Sr2ZrMoO6 [P21/c, no. 14]
functional: r²SCAN+U
quadrupole coupling size (Zr): 22.7 MHz
highest NQR line (Zr): 6.54 MHz
field gradient Vzz (Mo): -12.0 ×10²¹ V/m²
field gradient's asymmetry (Mo): 0.15
quadrupole coupling size (Mo): 6.39 MHz
highest NQR line (Mo): 1.91 MHz

Rb2AsI5 [I4mm, no. 107]
functional: r²SCAN+rVV10
quadrupole coupling size (As): 39.4 MHz
highest NQR line (As): 19.7 MHz

MoRh6Pd [P4/mmm, no. 123]
functional: r2SCAN meta-GGA
quadrupole coupling size (Pd): 14.1 MHz
highest NQR line (Pd): 4.24 MHz

Nb2MoGa2 [P4/mbm, no. 127]
functional: r2SCAN meta-GGA
quadrupole coupling size (Mo): 1.66 MHz
highest NQR line (Mo): 0.497 MHz
field gradient Vzz (Ga): -2.92 ×10²¹ V/m²
field gradient's asymmetry (Ga): 0.09
quadrupole coupling size (Ga): 12.1 MHz
highest NQR line (Ga): 6.04 MHz

Mn7ZnN2 [P4/mmm, no. 123]
functional: r2SCAN meta-GGA
quadrupole coupling size (N): 0.539 MHz
highest NQR line (N): 0.404 MHz

scheelite GdTaO4
functional: r2SCAN meta-GGA
quadrupole coupling size (Ta): 1537 MHz
highest NQR line (Ta): 329 MHz
field gradient Vzz (O): 1.43 ×10²¹ V/m²
field gradient's asymmetry (O): 0.20
quadrupole coupling size (O): 0.885 MHz
highest NQR line (O): 0.263 MHz

MnInSn2Se5 [Cmc21]
functional: r²SCAN+rVV10
quadrupole coupling size (In): 72.0 MHz
highest NQR line (In): 12.0 MHz

Ca2IrPtN [P4/mmm, no. 123]
functional: r2SCAN meta-GGA
quadrupole coupling size (N): 2.12 MHz
highest NQR line (N): 1.59 MHz

RaSrCaMoO6 [F-43m, no. 216]
functional: r2SCAN meta-GGA
quadrupole coupling size (O): 0.556 MHz
highest NQR line (O): 0.162 MHz

NiCo2Te4 [C2/m]
functional: r2SCAN meta-GGA
quadrupole coupling size (Co): 11.8 MHz
highest NQR line (Co): 2.52 MHz

Ba3Bi2MnO9 [P-3m1]
functional: r²SCAN+U
quadrupole coupling size (Mn): 10.6 MHz
highest NQR line (Mn): 3.13 MHz

NiRuZnGe [Pmmm, no. 47]
functional: r2SCAN meta-GGA
quadrupole coupling size (Ru): 58.1 MHz
highest NQR line (Ru): 16.7 MHz
field gradient Vzz (Zn): 4.08 ×10²¹ V/m²
field gradient's asymmetry (Zn): 0.70
quadrupole coupling size (Zn): 12.0 MHz
highest NQR line (Zn): 3.34 MHz

Ni9Ge2Sb [P4/mmm]
functional: r2SCAN meta-GGA
quadrupole coupling size (Sb): 42.6 MHz
highest NQR line (Sb): 12.8 MHz

Sr2Pt6GeP [Pmmn, no. 59]
functional: r2SCAN meta-GGA
quadrupole coupling size (Ge): 25.2 MHz
highest NQR line (Ge): 4.19 MHz
field gradient Vzz (P): -1.38 ×10²¹ V/m²
field gradient's asymmetry (P): 0.07

SrAu2Zn2In [P-3m1]
functional: r2SCAN meta-GGA
quadrupole coupling size (Zn): 19.4 MHz
highest NQR line (Zn): 5.81 MHz
field gradient Vzz (In): 3.59 ×10²¹ V/m²
field gradient's asymmetry (In): 0.00
quadrupole coupling size (In): 67.1 MHz
highest NQR line (In): 11.2 MHz

Zr2Zn [I4/mcm, no. 140]
functional: r2SCAN meta-GGA
quadrupole coupling size (Zn): 12.8 MHz
highest NQR line (Zn): 3.83 MHz

SrAu2S4 [I41/a, no. 88]
functional: r2SCAN meta-GGA
quadrupole coupling size (S): 29.5 MHz
highest NQR line (S): 16.0 MHz

BaCuBr3 [P21/c, no. 14]
functional: r²SCAN+rVV10
quadrupole coupling size (Cu): 21.8 MHz
highest NQR line (Cu): 11.6 MHz

SrRuAl4 [Pmma, no. 51]
functional: r2SCAN meta-GGA
quadrupole coupling size (Ru): 28.1 MHz
highest NQR line (Ru): 8.34 MHz

CeAgVO5 [C2/c, no. 15]
functional: r2SCAN meta-GGA
quadrupole coupling size (V): 1.17 MHz
highest NQR line (V): 0.243 MHz

Ni3Cu2Ga2 [C2/m, no. 12]
functional: r2SCAN meta-GGA
quadrupole coupling size (Ga): 17.4 MHz
highest NQR line (Ga): 8.73 MHz

ScMgCu2 [P4/mmm, no. 123]
functional: r2SCAN meta-GGA
quadrupole coupling size (Mg): 2.84 MHz
highest NQR line (Mg): 0.851 MHz
field gradient Vzz (Cu): -0.57 ×10²¹ V/m²
field gradient's asymmetry (Cu): 0.00
quadrupole coupling size (Cu): 3.02 MHz
highest NQR line (Cu): 1.51 MHz

CsK2WF6 [P21/c]
functional: r²SCAN+U
quadrupole coupling size (K): 2.71 MHz
highest NQR line (K): 1.48 MHz
field gradient Vzz (W): -5.68 ×10²¹ V/m²
field gradient's asymmetry (W): 0.48

SrPdPtAl2 [P4/nmm, no. 129]
functional: r2SCAN meta-GGA
quadrupole coupling size (Pd): 158 MHz
highest NQR line (Pd): 47.4 MHz

HfCu2Zn [P63/mmc, no. 194]
functional: r2SCAN meta-GGA
quadrupole coupling size (Cu): 0.977 MHz
highest NQR line (Cu): 0.489 MHz
field gradient Vzz (Zn): 8.23 ×10²¹ V/m²
field gradient's asymmetry (Zn): 0.00
quadrupole coupling size (Zn): 24.3 MHz
highest NQR line (Zn): 7.28 MHz

BaPdCuGa2 [P4/nmm, no. 129]
functional: r2SCAN meta-GGA
quadrupole coupling size (Pd): 76.9 MHz
highest NQR line (Pd): 23.1 MHz
field gradient Vzz (Cu): -0.43 ×10²¹ V/m²
field gradient's asymmetry (Cu): 0.00
quadrupole coupling size (Cu): 2.28 MHz
highest NQR line (Cu): 1.14 MHz

MgHfZn6 [Amm2]
functional: r2SCAN meta-GGA
quadrupole coupling size (Hf): 571 MHz
highest NQR line (Hf): 116 MHz

Sr2Pd6Sb [C2/m]
functional: r2SCAN meta-GGA
quadrupole coupling size (Sb): 105 MHz
highest NQR line (Sb): 29.3 MHz

CsNa2SbO4 [I-42m, no. 121]
functional: r2SCAN meta-GGA
quadrupole coupling size (Na): 4.04 MHz
highest NQR line (Na): 2.02 MHz
field gradient Vzz (Sb): -1.96 ×10²¹ V/m²
field gradient's asymmetry (Sb): 0.00
quadrupole coupling size (Sb): 25.7 MHz
highest NQR line (Sb): 7.71 MHz

Rb(NH3)2I [C2/c, no. 15]
functional: r²SCAN+rVV10
quadrupole coupling size (N): 3.83 MHz
highest NQR line (N): 2.90 MHz
field gradient Vzz (I): 4.97 ×10²¹ V/m²
field gradient's asymmetry (I): 0.28
quadrupole coupling size (I): 82.6 MHz
highest NQR line (I): 24.4 MHz

KNaUBr6 [P-31c, no. 163]
functional: r²SCAN+U
quadrupole coupling size (Na): 0.183 MHz
highest NQR line (Na): 0.092 MHz
field gradient Vzz (Br): 9.43 ×10²¹ V/m²
field gradient's asymmetry (Br): 0.51
quadrupole coupling size (Br): 70.4 MHz
highest NQR line (Br): 36.7 MHz

Cs2LiMnO4 [Cmc21, no. 36]
functional: r²SCAN+U
quadrupole coupling size (Mn): 6.41 MHz
highest NQR line (Mn): 1.91 MHz